Si₃N₄(0001) (β phase, NH₂: 6.0 nm⁻², NH: 6.0 nm⁻²), surface N atom (bonded to H and Si, and to Ir of the adsorbate; accepting an H bond from N; 0.2 Å above the adsorbate-free surface's top heavy atom) beside the adsorbed product of the step N-H* + Ir(acac)3 → N-Ir(acac)2* + Hacac, coverage 0.67 per nm² / r2SCAN+rVV10 (remark: the product may have lower forms) / length of the N–H bond: 1.01 Å / length of the N–Si bond: 1.70 Å / interatomic distance of the N-Ir bond (substrate to adsorbate): 2.08 Å / d(H···A) of the H-bond accepted from N: 2.26 Å